Computed values

According to r2SCAN+rVV10, MnBa3O4 (space group No. 167) has a bulk modulus B of 80 GPa.
At the r2SCAN meta-GGA level, YPdSb2 (space group P4/nmm) (no spin) shows a bulk modulus B of 74 GPa.